Computed values

crystal  space group  case  method  remark  electron affinity [eV]
monoclinic AlGaNSb(010)  Cc  7.5 Å slab  LDA  -  4.14
tetragonal AlGaSb$_{2}$(110)  I$\bar{4}$2d  4.3 Å slab  PBEsol  -  3.83
trigonal ZnBeTe$_{2}$(11$\bar{2}$0)  P3m1  8.2 Å slab  r2SCAN  -  3.09
monoclinic GaInTe$_{3}$(010)  Cc  19.2 Å slab  HSE12s  -  4.16
tetragonal AlMg$_{2}$NaS$_{4}$(100)  I$\bar{4}$2m  12.0 Å slab  WC  -  3.60
BeTlBr3  C2/m  (001) surface, 5.4 Å film  PBEsol  -  2.92
orthorhombic HgMgTe$_{2}$(100)  Pmn2$_{1}$  4.6 Å slab  PBEsol  -  3.50
Rb2Te5  C2/m  (110) surface, 20.2 Å film  PBEsol  -  3.13
trigonal Ti$_{2}$CeO$_{6}$(11$\bar{2}$0)  P$\bar{3}$1m  10.1 Å slab  PBEsol  -  5.35
orthorhombic SnCs$_{2}$BrI$_{3}$(100)  Immm  5.8 Å slab  HISS  -  2.81
orthorhombic InLiK$_{2}$As$_{2}$(110)  Cmce  14.8 Å slab  HSE12s  -  2.59
YHBrI  P63mc  sheet, 4 layers  rVV10  doubtful  2.87
CsO  Cmce  (110) surface, 13.3 Å film  PBEsol  -  0.81
CdZnTe2  Pmc21  (110) surface, 11.5 Å film  HSE06  -  3.53
trigonal SnPbMgS$_{3}$(11$\bar{2}$0)  P3m1  5.9 Å slab  HSE06  -  3.79
KAsF6  C2/m  (001) surface, 12.6 Å film  r2SCAN  -  3.51